Calculated properties

HfO2 (P21/c), cleavage on the (-111) plane, baddeleyite structure, axes a < b < c, β = 100°, cut between atomic planes 0.67 Å apart, with O outermost on both sides; HSE06 on r²SCAN geometries (remark: not checked against measurements); relaxed work of separation (both faces together, in the 1×1 cell): 2.30 J/m²